First-principles data

crystal  case  method  remark  result
SiO2(101) (α-cristobalite, single SiOH: 4.9 nm⁻²)  O atom (in a molecule with no bond to the surface; bonded to C and Ni; one of 4 alike) of intact adsorbed Ni(acac)2, at a coverage of 0.61/nm²  HSE06 ΔSCF on r2SCAN+rVV10 geometries  its lab check passed, but had no case like this  O 1s BE (vs. E_vac of the adsorbate-free surface, one-point calibration to experiment) 537.88 eV; ΔEB(O 1s) relative to the substrate line -0.07 eV
fluorinated m-HfO2(-111) at a coverage of 18.3 F atoms nm⁻²  surface O atom (bonded to 3 Hf; 3.2 Å below the adsorbate-free surface's top heavy atom; one of 3 alike) beside intact adsorbed HfCp(NMe2)3, at a coverage of 0.76/nm²  r2SCAN ΔSCF on r2SCAN+rVV10 geometries  its lab check passed, but had no case like this; the surface is metastable, as it has a lower form; a bond of the surface opens  O 1s BE (vs. E_vac of the adsorbate-free surface, one-point calibration to experiment) 537.57 eV; ΔEB(O 1s) relative to the substrate line -0.27 eV; O 1s core-level shift excluding final-state screening, relative to the same line of the substrate -0.27 eV; screening component of the substrate-referenced oxygen 1s binding-energy shift 0.00 eV
bare Mo(110) slab  O atom (bonded to C and Ru, and to 2 Mo of the surface) of intact adsorbed Ru(acac)3, at a coverage of 0.65/nm²  RPBE ΔSCF on r2SCAN+rVV10 geometries  its lab check passed, but had no case like this; partly dissociated, with a bond stretched by over 18%; at best metastable, as a reacted form is lower  O 1s binding energy (referenced to the Fermi level, calibrated to one measured line) 531.74 eV
La2O3(0001) (hexagonal, hydroxylated, 10.0 OH/nm²)  surface O atom (bonded to H and La, and to Al of the adsorbate; 0.2 Å above the adsorbate-free surface's top heavy atom) beside the adsorbed product of the step O-H* + O-AlMe2* → (O)2AlMe* + CH4 (earlier: AlMe3 monomer binds at O-H and loses Me as CH4), at a coverage of 0.83/nm²  HSE06 ΔSCF on r2SCAN+rVV10 geometries  its lab check passed, but had no case like this; one of several forms of this termination; the surface is metastable, as it has a lower form; the product may have lower forms; a little less sure, as it converged slowly  O 1s BE (vs. E_vac of the adsorbate-free surface, one-point calibration to experiment) 535.33 eV